First-principles data

## yttrium bismuth oxide (Y2BiO2) (No. 139), (100)-oriented surface, 9.7 Å thin film
rev-vdW-DF2 results
N(E) within ~0.2 eV of E_F: 0.203 states/eV per atom

## CuAl2-type AgIn2, (101)-oriented surface, 4.5 Å thin film
PBEsol results
remark: doubtful
N(E) within ~0.2 eV of E_F: 0.566 states/eV per atom